{"compound": "NaLi2BrI2", "space_group": "I4/mmm", "method": "hybrid DFT (HSE06)", "remark": "doubtful: it includes the strain energy of another functional's geometry", "energy of mixing from Na3BrI2 and Li3BrI2 in the I4/mmm structure [meV/atom]": 6.427}